{"compound": "amorphous phase of InGaZnO4 (3 K/ps quench)", "system": "O atom (bonded to 1 In, 1 Ga and 1 Zn at 1.82 to 2.28 Å), pristine, quenched model 8", "method": "HSE06 on r2SCAN geometries", "remark": "such values missed their lab check; a learned potential made the glass; the sign means little, as η is near 1", "¹⁷O C_Q [MHz]": 3.76}